BaSrGa2F10 [Imm2]
functional: DFT (r2SCAN)
heat of formation: -3.36 eV atom⁻¹

Na₅InF₈ [R3̄m, no. 166]
functional: SevenNet-l3i5 (machine-learned potential)
heat of formation: -2.73 eV atom⁻¹

Zr₂HfRh₃ [Immm, no. 71]
functional: PET-OMat-S (machine-learned potential)
heat of formation: -0.86 eV atom⁻¹

Al₃SbAs₂ [P3̄m1, no. 164], P3̄m1 configuration, 17% heteroatomic pairs
functional: TM
heat of formation: -0.13 eV atom⁻¹

TiMoTaC3 [P3m1]
functional: DFT (r2SCAN)
heat of formation: -0.60 eV atom⁻¹

Ca₅Sc₃ [Cmmm, no. 65]
functional: DFT-PBEsol
heat of formation: 0.26 eV atom⁻¹

Fe2Ni9Si [P4/mmm]
functional: r2SCAN+rVV10
heat of formation: -0.22 eV atom⁻¹

Hf₂TeOH₂Br₂ [Pm, no. 6]
functional: r2SCAN+D3(BJ)
heat of formation: -1.55 eV atom⁻¹

AgCu2PSe4 [P-42m]
functional: optB88-vdW
heat of formation: 0.16 eV atom⁻¹

Ca₄Bi₂O [I4/mmm, no. 139]
functional: r2SCAN+rVV10
remark: doubtful: it includes the strain energy of another functional's geometry
heat of formation: -1.76 eV atom⁻¹

L12 VIr₃
functional: WC
heat of formation: -0.49 eV atom⁻¹

TcAuF₆ [R3̄, no. 148]
functional: PET-MAD-S 1.6 (machine-learned potential)
heat of formation: -1.73 eV atom⁻¹

SrBeSi [Pnma]
functional: DFT-PBEsol
heat of formation: -0.25 eV atom⁻¹

YMoN2 [R-3m]
functional: vdW-DF-cx
remark: doubtful: it includes the strain energy of another functional's geometry
heat of formation: -1.40 eV atom⁻¹

Pt2NbS6 [C2/m]
functional: PET-OMat-S (machine-learned potential)
remark: doubtful: it includes the strain energy of another functional's geometry
heat of formation: -0.48 eV atom⁻¹

YCoIn₅ [P4/mmm, no. 123]
functional: DFT-PBEsol
heat of formation: -0.31 eV atom⁻¹

Sc₂InS [R3̄m, no. 166]
functional: PBEsol+SOC
remark: doubtful: it includes the strain energy of another functional's geometry
heat of formation: -1.25 eV atom⁻¹

TaTiAlMo₅ [I4mm, no. 107]
functional: DFT (LDA)
remark: doubtful: it includes the strain energy of another functional's geometry
heat of formation: -0.07 eV atom⁻¹

Ag₃P [Pm3̄m, no. 221]
functional: DFT-PBEsol
heat of formation: 0.29 eV atom⁻¹

Mg₂Zn₂S₃Te [Pmmm, no. 47]
functional: DFT-PBEsol
heat of formation: -0.84 eV atom⁻¹

Ti₃Ru₂NiGa₂Al [Amm2, no. 38]
functional: DFT-PBEsol
heat of formation: -0.58 eV atom⁻¹

SnAl2O4 [Cmcm]
functional: PBEsol+D3
remark: doubtful: it includes the strain energy of another functional's geometry
heat of formation: -2.32 eV atom⁻¹

Y₂Pt₄In₃ [P3̄m1, no. 164]
functional: DFT-PBEsol
remark: doubtful: it relaxed to a cell whose proportions differ from the given one's by over 8%
heat of formation: -0.78 eV atom⁻¹

Ca2MgSe3 [Immm]
functional: DFT-PBEsol
heat of formation: -1.76 eV atom⁻¹